Simulation summary

Formula & Symmetry & Case & Functional & Remark & Result \\
\hline
CdClSb & No. 11 & - & PET-OMAD-S+D3(BJ) (machine-learned potential) & doubtful: this method may have relaxed the cell to another structure than the given one & softest optical mode frequency at q = 0 (negative if unstable) 36.17 1/cm \\
As2CaO8Pt & No. 12 & +2% biaxial strain parallel to (001), zero out-of-plane strain & r2SCAN & - & softest optical mode frequency at q = 0 (negative if unstable) 74.14 1/cm; ε_∞ (isotropic average) 3.965; polarization-averaged long-wavelength refractive index 1.991 \\